| crystal | case | functional | remark | surface segregation energy of the solute at the Ru fracture surface relative to a substitutional site in bulk Cu (negative = favorable) [eV] |
|---|---|---|---|---|
| antimony at the coincidence-lattice interface between the (111) face of Cu and the (0001) face of Ru | one solute atom per 0.72 nm², matched at 13:12 surface cells, rotated by 16.1°, Ru strained by -2.7% and -2.7% | r²SCAN | not checked against measurements; an idealized interface, with no sites tried inside the Ru; the conductor would break within itself first | -2.41 |